Simulation summary

With DFT-PBEsol, we obtain for wurtzite Al₀.₆₇Sc₀.₃₃N alloyed with Ca and Ti at 8.33% and 8.33% of the cation sites, respectively (stress-free, one quasi-random Al24Sc16Ti4Ca4N48 cell, lowest unconstrained path found for polarization reversal in 48 formula units) (remark: not checked against measurements) a ferroelectric switching barrier of 22.3 meV per formula unit.